First-principles data

1. C2Mo (P6222): WC DOS near E_F (about ±0.2 eV) 0.342 states/eV per atom
2. CdHgSTe (P3m1), under uniaxial strain of -0.75% in the [11-20] direction: DFT-PBEsol unit-cell parameter a 4.369 Å, cell length c 7.184 Å, density 6.648 g cm⁻³, avg. NN distance r_NN 2.612 Å, d_min(S–first shell) 2.542 Å, largest S–ligand distance in the first coordination shell 2.606 Å
3. GeLi2S3 (Cc), shear strain of +1.12% between the [001] and [010] directions: PBE+D3(BJ) calculated band gap 2.39 eV
4. Cu3MgS3Se (Pm): DFT-PBE heat of formation -0.41 eV per atom
5. FeHS2 (Cmcm): DFT-PBEsol (remark: doubtful) DOS near E_F (about ±0.2 eV) 0.656 states/eV per atom
6. AgAlSSe (Cc): PET-OMat-S (machine-learned potential) (remark: without LO-TO splitting) highest phonon wavenumber at q = 0 (without LO–TO splitting) 411 cm-1
7. O2SnZn (P3m1): MACE-MPA-0 (machine-learned potential) (remark: doubtful: it relaxed to a cell whose proportions differ from the given one's by over 8%) cell volume per atom 17.3 Å3/atom
8. TiSiC2 (P63mc), +1.12% shear strain between [1-100] and [0001]: DFT-PBEsol electron effective mass m* 0.36 m₀